Computed values

With r²SCAN, we obtain for an O atom (bonded to 1 In, 1 Ga and 2 Zn; 3.53 Å from the defect) at an O vacancy (charge 0; the missing O was bonded to 1 Ga and 3 Zn; nearest metals Zn at 1.7 Å, Zn at 1.7 Å, Zn at 1.9 Å, Ga at 2.1 Å and Ga at 3.3 Å) in amorphous mixed oxide of indium, gallium and zinc in the atomic proportions 1:3:6 (remark: not checked against measurements; a learned potential made the glass; with the core hole its sign may differ) an initial-state chemical shift of the O 1s binding energy from its mean in the defect-free film of 0.04 eV and an initial-state ΔBE(O 1s) vs. the same atom without the defect of -0.24 eV.

With r2SCAN+rVV10, we obtain for the RP-type layered perovskite Ba4Zr3O10 ((001) film, in-plane biaxial strain of -2%, space group No. 64 (Cmce), axes of the ideal parent RP cell, a ≤ b) (remark: this method missed its lab check; the Ruddlesden-Popper cell can't hold tilts that may lower it; r2SCAN+rVV10 missed a lab check of how strain shifts anatase's soft mode) an a-axis soft-mode frequency of 128 cm-1, a frequency of the b-polarised soft phonon of 128 cm-1, a soft TO mode frequency for E ∥ c of 148 cm-1, a soft-mode fraction of the ionic dielectric tensor component ε_ion,aa of 0.17, a ratio of the soft-mode dielectric strength to the ionic permittivity along b of 0.17 and a soft-mode fraction of the ionic dielectric constant along c of 0.35.

Calculations on the product complex in the MoOCl3 + GeH3Cl abstraction channel of the gas-phase MoOCl4 + GeH3 reaction (S = 1/2) with PW6B95-D3(BJ)//ωB97X-D3(BJ) (remark: not checked against measurements) yield a 298 K enthalpy referenced to the isolated reactants of -251.3 kJ/mol.

Calculations on the reaction SiH2I2* → SiHI2* + H* on Si-terminated Mo3Si(110) precovered with 3.7 N(CH3)2 per nm² (A = 1.35 nm²) with harmonic transition-state theory on RPBE//rev-vdW-DF2 (remark: the layer rearranges into a higher form than its reference, and a lower one may exist; the search may have missed a lower arrangement of the layer; the reactant is unbound in this method, so this means little) yield a log10(kf/s⁻¹) at 200 °C of 9.4, a log10(kf/s⁻¹) at 300 °C of 10.1 and a log10(kf/s⁻¹) at 400 °C of 10.5.

With HSE06 on r2SCAN geometries, we obtain for an O atom (bonded to 1 Ga and 3 Zn; 3.56 Å from the defect) at interstitial H (charge +1; as a hydroxyl; nearest metals Zn at 2.4 Å, Zn at 2.5 Å, Zn at 2.5 Å, Zn at 2.6 Å and Zn at 2.8 Å) in amorphous Ga-Zn oxide (Ga:Zn = 1:5) (remark: such values missed their lab check; a learned potential made the glass; includes a lasting rearrangement of the glass) an oxygen-17 quadrupolar coupling C_Q of 2.73 MHz.

Calculations on the added Ni atom (originally bonded to 3 Ni) carrying 3 CO on Ni(111) (one adatom) (cell area 1.30 nm²) with r2SCAN+rVV10 (remark: a ligand lies nearer to the terrace than to the adatom; a state may be metastable) yield a q_Bader(Ni) of 0.71 e, a Σq_Bader over the ligands of -1.71 e, an outward shift of the Ni atom of 0.14 angstrom, a minimum bond length of the Ni atom to the surface of 2.32 angstrom and a number of surface bonds retained by the Ni atom of 3.

Calculations on the gas-phase protonolysis of the hfac ligand of Rh(hfac)(CO)2 by CH3OH, forming Rh(CH3O)(CO)2 and Hhfac (Hhfac: hexafluoroacetylacetone (enol), hfac: hexafluoroacetylacetonate) with PBE0-D3(BJ)//ωB97X-D3(BJ) (remark: the same calculation in ωB97M-V missed its lab check on transition metals' reaction enthalpies) yield a ΔrH(298 K) of 154.8 kJ/mol.

Calculations on a Ga atom (bonded to 5 O at 1.87 to 2.06 Å) in amorphous In-Ga-Zn oxide (In:Ga:Zn = 1:1:2) (defect-free, quenched sample 8) with r²SCAN (remark: such values missed their lab check; a learned potential made the glass) yield a ⁷¹Ga QCC (C_Q) of -5.0 MHz and an asymmetry parameter of the nuclear quadrupole interaction of 0.46.

Calculations on the reaction SiH3N(CH3)2* → SiH2N(CH3)2* + H* on Si-terminated PtSi(011) (axes b < a < c) precovered with 15.8 Si per nm² (1.58 nm² cell) with rev-vdW-DF2 (remark: this method missed its lab check on clean surfaces' barriers; the surface itself rearranges; the search may have missed a lower arrangement of the layer; it binds differently on the clean surface) yield a TS energy shift, covered minus clean surface, gas-referenced of 0.77 eV.

Calculations on an O atom (bonded to 3 In and 1 Ga at 1.89 to 2.33 Å) in a-In-Ga-O (cation ratio In:Ga = 1:5) (no defects, quench #7) with r²SCAN (remark: such values missed their lab check; a learned potential made the glass) yield an oxygen-17 quadrupolar coupling C_Q of -2.19 MHz and an asymmetry parameter of the nuclear quadrupole interaction of 0.36.

Calculations on antisite disorder in CoSi (P213) (long-range order parameter 0.90, where 1 is ordered and 0 random, begun with parallel moments) with GGA-PBEsol yield a density of states at the Fermi level of 0.37 states/(eV atom) and a per-atom energy increase over the pristine crystal of 0.122 eV/atom.

Calculations on diffusion of interstitial Sb in titanium carbide (TiC) (No. 225) with optB86b-vdW on r2SCAN geometries (remark: not checked against measurements) yield an Em (3D) of 4.98 eV, a solution energy at the highest saddle point, relative to bulk Sb of 14.25 eV, a relative energy of the true interstitial configuration, referenced to the most stable configuration with the atom on a host site of 3.96 eV and a diffusion barrier between interstitial sites, excluding paths that rest on a host atom's site of 1.02 eV.

Calculations on a defect pair of Al-site Mg and O-site F in alpha-alumina (charge +1, spin 1/2, about C1 symmetry, nucleus: Al with 6 O at 1.85 to 1.95 Å, 1.94 Å from the atom with the most spin) with HSE06 (remark: HSE06, which gave the structure, may spread the hole too far; the isotropic part lacks core polarization) yield a principal ²⁷Al hyperfine coupling of smallest magnitude of -12.9 MHz, an intermediate-magnitude principal component of A(²⁷Al) of -15.7 MHz and a largest-magnitude principal component of A(²⁷Al) of -15.8 MHz.

With harmonic transition-state theory on RPBE//rev-vdW-DF2, we obtain for the reaction H2O* → OH* + H* on Ru(0001) precovered with 1.3 DMPD per nm² (1.59 nm² cell, dmpd: 2,4-dimethylpentadienyl) (remark: any barrier to entering the layer is left out) a log10 of the reactive uptake coefficient at 300 °C, excluding site blocking by the layer of -7.5.

Calculations on an O atom (bonded to 1 In and 3 Zn; 3.28 Å from the defect) at interstitial H (charge +1; as a hydroxyl; nearest metals Zn at 2.3 Å, Zn at 2.3 Å, Zn at 2.6 Å, Zn at 2.6 Å and Zn at 2.7 Å) in a-In-Zn-O (cation ratio In:Zn = 1:5) with r²SCAN (remark: such values missed their lab check; a learned potential made the glass) yield an oxygen-17 quadrupolar coupling C_Q of -2.92 MHz and an asymmetry parameter of the nuclear quadrupole interaction of 0.08.

Calculations on the reaction H2* + Cl* → HCl* + H* on Si-terminated C54-TiSi2(111) precovered with 10.3 Cl per nm² (A = 1.36 nm²) with r2SCAN+rVV10//rev-vdW-DF2 (remark: the same calculation in rev-vdW-DF2 missed its lab check on clean surfaces' barriers; the layer has a lower arrangement that the search missed; the barrier may be far too high, as the path may not begin at the reactant's lowest pose; the surface itself rearranges; may include a further rebuilding of the surface; a lower path, on which other bonds change too, may exist) yield a TS energy shift, covered minus clean surface, gas-referenced of 0.90 eV.

Calculations on a recoiling Hf atom in HfO2 (monoclinic baddeleyite structure, axes a < b < c, β = 99°, bonded to 7 O, 192-atom cell at 0 K, kicked about 3° off [-100], 46° from pointing at a bonded neighbour, on a line that passes 0.9 Å from the O atom 3.4 Å ahead, one trajectory after a recoil of 46.9 eV) with r2SCAN molecular dynamics yield a kinetic energy of the primary knock-on atom at 92.2 fs of 1.11 eV, a kinetic energy of the primary knock-on atom at 137.99 fs of 0.16 eV, a kinetic energy of the primary knock-on atom at 206.23 fs of 0.19 eV, a kinetic energy of the primary knock-on atom at 311.58 fs of 0.23 eV, a kinetic energy of the primary knock-on atom at 463.56 fs of 0.44 eV and a kinetic energy of the primary knock-on atom at 694.85 fs of 0.07 eV.

With RPBE on r2SCAN geometries, we obtain for vacancy-assisted K migration in platinum dialuminide (PtAl2) (No. 225) (Al-site species + V_Al pair, chemical-potential range cut off by elemental precipitation or spontaneous vacancies, stability against other compounds not imposed) (remark: the same calculation in r2SCAN missed its lab check; diffusion in real samples may be far faster) a diffusion activation energy at the equilibrium vacancy concentration under Pt-rich conditions of 0.81 eV and a diffusion activation energy at the equilibrium vacancy concentration under Al-rich conditions of 2.13 eV.

Calculations on an O atom (bonded to 3 Ga; 1.65 Å from the defect) at interstitial H (charge +1; as a hydroxyl; nearest metals Ga at 2.3 Å, In at 2.6 Å, Ga at 2.8 Å, Ga at 2.8 Å and Ga at 2.9 Å) in amorphous mixed oxide of indium, gallium and zinc in the atomic proportions 1:2:1 with HSE06 on r2SCAN geometries (remark: such values missed their lab check; a learned potential made the glass) yield an oxygen-17 quadrupolar coupling C_Q of 3.04 MHz.

With r²SCAN, we obtain for diffusion of Ti along the boundary of a Σ7 (321)[-111] symmetric tilt bicrystal of fcc Al (remark: this method missed its lab check; metastable, as the host can rebuild around the defect) an energy change on segregation from the lowest-energy site in bulk Al (negative if energetically favourable) of -0.04 eV.

Calculations on a defect pair of Si-site vanadium and a C-on-Si antisite defect in 4H-silicon carbide (4H polytype, charge 0, spin 1/2, on the quasi-cubic site of Si and the quasi-cubic site of Si, about C1 symmetry, nucleus: C with 1 C at 1.62 Å, 2 Si at 1.93 to 1.94 Å and 1 V at 1.99 Å, 1.99 Å from the atom with the most spin) with DD-PBE0 on HSE06 geometries yield a ¹³C isotropic hyperfine parameter a_iso of -18.8 MHz, a b(¹³C) (where A∥ = a + 2b) of -0.99 MHz and a Voronoi spin population of the atom of -0.021 electrons.

Calculations on one HF molecule in bond-switching model of amorphous SiO2 at normal density (at one cell's bottleneck, in a ring of 8 Si and 8 O atoms, centred 2.02 Å from the nearest atom of the undisturbed glass, closest contact H to O 1.50 Å) with transition-state theory on r2SCAN+rVV10 (remark: not checked against measurements; the glass is a bond-switching model; uncertain by an order of magnitude or more; a real film may be far more permeable) yield a log₁₀[P/(mol m⁻¹ s⁻¹ Pa⁻¹)] (that cell, dilute gas, 200 °C) of -18.1, a log₁₀[P/(mol m⁻¹ s⁻¹ Pa⁻¹)] (that cell, dilute gas, 400 °C) of -17.2 and a log₁₀[P/(mol m⁻¹ s⁻¹ Pa⁻¹)] (that cell, dilute gas, 900 °C) of -16.2.

Calculations on the reaction Ta(CH3)(NH)Cl2* → Ta(NH)Cl2* + CH3* on N-terminated ε-TaN(10-11) with harmonic transition-state theory on rev-vdW-DF2 (remark: this method missed its lab check on barriers; the barrier may be far too high, as the path may not begin at the reactant's lowest pose; DFT didn't follow the whole path) yield a log10(kf/s⁻¹) at 200 °C of 6.5, a log10(kf/s⁻¹) at 300 °C of 7.6, a log10(kf/s⁻¹) at 400 °C of 8.3 and a log10 of the reverse rate coefficient in s⁻¹ per surface site at 300 °C, for unit coverages of the reacting species of 1.7.

Calculations on a substrate-free TiO2 film (tetragonal rutile, P42/mnm) with (110) orientation and 6 layers of cations (2×1 surface cell, unpassivated surfaces, 2 N_O and 1 V_O per 38 Å² supercell, dopants in the next-to-outermost cation layer) with r2SCAN on r2SCAN+rVV10 geometries (remark: the same calculation in r2SCAN+rVV10 missed its lab check) yield a segregation energy E_seg relative to the slab center (negative = favorable) of -0.016 eV per N.